{"compound": "cubic TaNi3", "space_group": "No. 221", "system": "on the lattice of TaRh3", "method": "mBEEF", "net spin moment [μ_B/atom]": 0.25}
{"compound": "orthorhombic HfFe5B2", "space_group": "No. 71", "method": "r²SCAN", "net spin moment [μ_B/atom]": 1.35}
{"compound": "hexagonal VSe", "space_group": "No. 194", "system": "-2% biaxial strain in the (0001) plane", "method": "HSE06", "remark": "not the ground state", "net spin moment [μ_B/atom]": 1.50}
{"compound": "orthorhombic Fe2PtNi9", "space_group": "No. 65", "system": "+3% uniaxial strain along [001], other dimensions held", "method": "GGA-PBEsol", "net spin moment [μ_B/atom]": 0.96}
{"compound": "tetragonal UCoP2", "space_group": "No. 129", "system": "+2% uniaxial strain along [001]", "method": "GGA-PBEsol", "net spin moment [μ_B/atom]": 0.46}
{"compound": "tetragonal FeCuGa2", "space_group": "No. 123", "method": "GGA-PBEsol", "net spin moment [μ_B/atom]": 0.39}
{"compound": "tetragonal FeTi2Si2", "space_group": "No. 127", "method": "GGA-PBEsol", "net spin moment [μ_B/atom]": 0.16}
{"compound": "cubic AgCr4MnSe8", "space_group": "No. 216", "method": "GGA-PBEsol", "net spin moment [μ_B/atom]": 1.14}